* BH3 on acac-precovered Rh(111) (1.9 acac/nm²), 1.57 nm² cell, acac: acetylacetonate: rev-vdW-DF2 shortest bond from adsorbate B to surface Rh 2.13 Å, shortest bond from adsorbate H to surface Rh 1.82 Å, longest B-H bond length within the adsorbate 1.30 Å